Simulation summary

We ran HISS on a near-interface N vacancy complexed with 2 F atoms for SiO₂ on the polar faces of GaN (d = 1.3 Å into GaN, interface 1: Ga-polar GaN(0001)/SiO₂) (remark: one site in one model; shallow levels aren't counted) and found that its preferred charge state in the p-type limit (Fermi level at the GaN VBM) is 1 e and its most stable defect charge when the Fermi energy is at the bottom of the GaN conduction band is -1 e.

We ran TASK on a V_N–F complex near the Si₃N₄/polar GaN interface (1.2 Å inside the a-Si₃N₄ layer, measured from interface 1 with the Ga-face (0001) of GaN) (remark: one site in one model; shallow levels aren't counted) and found that its preferred charge state in the p-type limit (Fermi level at the GaN VBM) is 2 e and its most stable defect charge when the Fermi energy is at the bottom of the GaN conduction band is 0.00 e.